First-principles data

| compound | case | theory | remark | result |
|---|---|---|---|---|
| a-InGaZnO₄ (cooling rate 3 K/ps) | O atom (bonded to 1 Ga and 2 Zn; 3.16 Å from the defect) at interstitial H (charge +1; as a hydroxyl; nearest metals Zn at 2.4 Å, Zn at 2.4 Å, In at 2.6 Å, Zn at 2.7 Å and In at 2.9 Å) | HSE06 on r2SCAN geometries | such values missed their lab check; a learned potential made the glass | ¹⁷O NMR quadrupolar coupling parameter C_Q 5.69 MHz |
| amorphous InGaZnO_x (In/Ga/Zn molar ratio 2/3/1) | O atom (bonded to 1 In, 1 Ga and 1 Zn at 1.83 to 2.13 Å), sample 1, generated by quenching, no defect introduced | LAK on r2SCAN geometries | such values missed their lab check; a learned potential made the glass | ¹⁷O NMR quadrupolar coupling parameter C_Q 3.65 MHz |
| amorphous InGaZnO_x (In/Ga/Zn molar ratio 4/2/3) | O atom (bonded to 2 In, 1 Ga and 1 Zn; 3.91 Å from the defect) at an O vacancy (charge 0; the missing O was bonded to 2 In and 1 Ga; nearest metals Ga at 1.6 Å, In at 1.8 Å, In at 1.9 Å, In at 3.1 Å and Ga at 3.3 Å) | r2SCAN meta-GGA | such values missed their lab check; a learned potential made the glass | ¹⁷O NMR quadrupolar coupling parameter C_Q 2.33 MHz; asymmetry ηQ of the quadrupole coupling tensor 0.32 |
| a-In-Ga-O (cation ratio In:Ga = 1:1) | O atom (bonded to 1 In and 2 Ga at 1.87 to 2.02 Å), sample 3, generated by quenching, no defect introduced | r2SCAN meta-GGA | such values missed their lab check; a learned potential made the glass | ¹⁷O NMR quadrupolar coupling parameter C_Q 5.09 MHz; asymmetry ηQ of the quadrupole coupling tensor 0.57 |
| amorphous In-Ga-Zn oxide (In:Ga:Zn = 2:2:1) | O atom (bonded to 1 In, 2 Ga and 1 Zn; 3.74 Å from the defect) at interstitial H (charge -1; as a hydroxyl; nearest metals Zn at 2.3 Å, Zn at 2.4 Å, Ga at 2.7 Å, Zn at 2.7 Å and Ga at 2.7 Å) | HSE06 on r2SCAN geometries | such values missed their lab check; a learned potential made the glass; the structure isn't a minimum in HSE06; metals trap two of the electrons, and in HSE06 such forms are almost never as stable as charge +1 | ¹⁷O NMR quadrupolar coupling parameter C_Q -3.56 MHz |
| amorphous In-Ga-Zn oxide (In:Ga:Zn = 10:1:1) | O atom (bonded to 4 In; 3.00 Å from the defect) at an O vacancy holding one H (charge +1; as H on metal; the missing O was bonded to 4 In; nearest metals In at 2.1 Å, In at 2.2 Å, In at 2.3 Å, In at 2.6 Å and In at 3.5 Å) | r2SCAN meta-GGA | such values missed their lab check; a learned potential made the glass | ¹⁷O NMR quadrupolar coupling parameter C_Q 1.53 MHz; asymmetry ηQ of the quadrupole coupling tensor 0.82 |
| a-In-Zn-O (cation ratio In:Zn = 2:1) | O atom (bonded to 2 In and 1 Zn; 3.60 Å from the defect) at an O vacancy (charge +2; the missing O was bonded to 3 In and 1 Zn; nearest metals In at 2.1 Å, In at 2.2 Å, Zn at 2.3 Å, In at 2.7 Å and Zn at 3.2 Å) | HSE06 on r2SCAN geometries | such values missed their lab check; a learned potential made the glass; includes a lasting rearrangement of the glass; the sign means little, as η is near 1 | ¹⁷O NMR quadrupolar coupling parameter C_Q -5.15 MHz |
| amorphous In-Ga-Zn oxide (In:Ga:Zn = 3:1:2) | O atom (bonded to 3 In; 3.05 Å from the defect) at interstitial H (charge -1; as a hydroxyl; nearest metals Zn at 2.4 Å, Zn at 2.4 Å, Zn at 2.6 Å, In at 2.6 Å and In at 2.7 Å) | r2SCAN meta-GGA | such values missed their lab check; a learned potential made the glass; it may ionize in a larger cell; metals trap two of the electrons, and in HSE06 such forms are almost never as stable as charge +1 | ¹⁷O NMR quadrupolar coupling parameter C_Q 6.02 MHz; asymmetry ηQ of the quadrupole coupling tensor 0.61 |